Simulation summary

| formula | symmetry | case | method | remark | result |
|---|---|---|---|---|---|
| AlY | Cmcm | anti-site disordering, S$_{LRO}$ = 0.00, versus 1 for the ordered crystal and 0 for random site occupancy | PBEsol | even the perfect host changes shape in PBEsol, so it may not keep this structure; the lattice partly rebuilt itself on relaxing; a cell changed shape, which a film might not allow | typical d$_{NN}$(Al–Al) 2.66 Å; typical d$_{NN}$(Al→Y) 2.99 Å; typical d$_{NN}$(Y–Y) 3.34 Å |
| wurtzite GaN with Yb on 4.17% of the cation sites | - | stress-free, one quasi-random Ga46Yb2N48 cell | LDA | not checked against measurements | √(C$_{33}$^D/ρ) 7.69 km/s |